DFT results

At the r2SCAN level, trigonal CaCu2Si2Sr (space group P-3m1) shows a nearest neighbours (Cu–Si) of 2.34 Å, a nearest neighbours (Ca–Cu) of 3.17 Å and a nearest neighbours (Sr–Si) of 3.31 Å.
According to r2SCAN, tetragonal FeNi2V (space group P4/mmm) has a nearest neighbours (Ni–Ni) of 2.49 Å and a nearest neighbours (V–Fe) of 2.49 Å.
At the r2SCAN level, tetragonal IrMg5Pt4 (space group P4/mmm) shows a unscreened plasma energy of free electrons of 5.39 eV, a least unscreened plasma energy over polarisations of 5.28 eV, a lowest plasmon of 15.74 eV, a plasmonic quality −ε1/ε2 at 633 nm of 0.78, a sunlight absorbed by an opaque piece of 28 % and a daylight through a 10 nm film of 29 %.
According to r2SCAN, orthorhombic CoSn2 (space group Cmce) has a calculated band gap of 0.00 eV.
At the r²SCAN+rVV10 level, rhombohedral ScSe3Y (space group R3) shows a mean electron mass of 1.50 electron masses.
According to r2SCAN, monoclinic Ag3Cu4 (space group C2/m) has a mean interband ε2 from 800 to 2500 nm of 9.4.
According to r2SCAN, Sc2Ni2Si (space group C2/c) has a width of hyperbolic range of 0.00 eV and a mean interband ε2 from 800 to 2500 nm of 40.
At the r2SCAN level, tetragonal Ge3Pt4SbSr2 (space group P-4m2) shows a states at the Fermi level per eV per atom of its element (Sr 4d) of 0.37, a states at the Fermi level per eV per atom of its element (Pt 5d) of 0.32, a states at the Fermi level per eV per atom of its element (Ge 4s) of 0.072, a states at the Fermi level per eV per atom of its element (Ge 4p) of 0.47, a states at the Fermi level per eV per atom of its element (Sb 5s) of 0.050 and a states at the Fermi level per eV per atom of its element (Sb 5p) of 0.33.